{"formula": "Sn3Se3S", "sg": "P21/m", "xc": "DFT-r2SCAN", "average volume per atom [Å³ per atom]": 27.2}